[r2SCAN+rVV10 with HSE06 band edges] AgCl(100) (Fm-3m)/CaSnO3(010) (Pnma) heterojunction: valence band lineup (film measured from the substrate) = 1.16 eV, conduction band lineup (film measured from the substrate) = -0.691 eV